DFT results

r2SCAN run on orthorhombic La2 Pd1 Zn3 [Fmmm] finished: distance between nearest zinc atoms = 2.59 angstrom, dNN(Pd–Zn) = 2.63 angstrom, dNN(La–Pd) = 3.19 angstrom, dNN(La–Zn) = 3.21 angstrom
r2SCAN run on orthorhombic Mn6 P5 Zr3 [Pmmn] finished: magnetic moment per atom = 0.26 μB/atom
r2SCAN run on tetragonal Ga1 Ni1 Pt1 Ti1 [I-4m2] finished: average net Bader charge per Ti atom = 1.49 e, average net Bader charge per Ni atom = -0.25 e, average net Bader charge per Pt atom = -1.49 e, average net Bader charge per Ga atom = 0.25 e
r²SCAN+rVV10 run on orthorhombic Bi2 Pu1 [Cmcm] finished: centroid of the occupied Bi 6p PDOS (EF = 0) = -2.69 eV
r2SCAN run on Rb2Rh3S4 [Fmmm] finished: average net Bader charge per Rb atom = 0.82 e, average net Bader charge per Rh atom = 0.32 e, average net Bader charge per S atom = -0.65 e
r2SCAN run on tetragonal Ge3 La2 Ni4 Si1 [P-4m2] finished: elastic tensor component C11 = 214 GPa, elastic tensor component C12 = 57.9 GPa, elastic tensor component C13 = 97.1 GPa, elastic tensor component C33 = 173 GPa, elastic tensor component C44 = 68.5 GPa, elastic tensor component C66 = 36.0 GPa
r2SCAN run on CaYRh2 [Fm-3m] finished: Ca 3d PDOS at EF (states/eV/Ca atom) = 0.19, Y 4d PDOS at EF (states/eV/Y atom) = 0.33, Rh 4d PDOS at EF (states/eV/Rh atom) = 0.21
r2SCAN run on trigonal Ba3 La1 O9 Ti2 [P-3m1] finished: Vzz at the La nucleus = -18.9 ×10²¹ V/m², electric field gradient asymmetry η at the lanthanum nucleus = 0.00, La quadrupolar coupling magnitude = 94.1 MHz, max. NQR freq. (La) = 20.2 MHz, Vzz at the Ti nucleus = 1.38 ×10²¹ V/m², electric field gradient asymmetry η at the titanium nucleus = 0.00
r2SCAN run on orthorhombic Ge1 Ir2 Mg1 [Cmcm] finished: real part of the dielectric function at 633 nm = -2.7, ε2 at 633 nm = 18
r2SCAN run on orthorhombic Pd1 Pr1 Sn1 [Pnma] finished: dNN(Pd–Sn) = 2.73 angstrom, dNN(Pr–Pd) = 3.17 angstrom
r2SCAN run on tetragonal Al1 Pd1 Zn1 [I4mm] finished: Pd 4d electron count per atom (filled states) = 9.4, centroid of the occupied Pd 4d PDOS (EF = 0) = -3.88 eV, Zn 3d electron count per atom (filled states) = 9.9, centroid of the occupied Zn 3d PDOS (EF = 0) = -7.81 eV, Al 3p electron count per atom (filled states) = 2.6, centroid of the occupied Al 3p PDOS (EF = 0) = -4.14 eV
r²SCAN+rVV10 shifted to the HSE06 gap run on monoclinic C4H8N2O3 [P21/c] finished: refractive index in the long-wavelength limit = 1.62, ion-clamped dielectric constant = 2.62, real refractive index (589 nm) = 1.63, double refraction at long wavelengths = 0.188, birefringence (λ = 589 nm) = 0.199, νd = 55